ordered SrMgSi0.5Ge0.5 (Pmc21) was studied in revM06 (remark: doubtful: it includes the strain energy of another functional's geometry), where its E_mix (ref. SrMgSi and SrMgGe, both Pnma) equals 0.068 meV per atom.